DFT results

Task: estimate the WC result for trigonal Li2AgF3 (P-3m1, no. 164) (remark: doubtful).
Answer: directionally averaged hole effective mass (harmonic mean) 2.872 m₀

Q: What does PBEsol give for tetragonal CuGa2PSe2 (I-4m2, no. 119)?
A: The ΔHf is -0.43 eV/atom.

Q: What does SevenNet-0 (machine-learned potential) give for tetragonal Cs2VI5Br (I4mm, no. 107) (remark: doubtful: it relaxed to a cell whose proportions differ from the given one's by over 8%)?
A: The cell volume per atom is 45.7 Å³/atom.

Q: What does r2SCAN give for hexagonal UCuSn (P6_3/mmc, no. 194) (+1% (0001) biaxial strain)?
A: The total magnetic moment per atom is 1.02 μB/atom.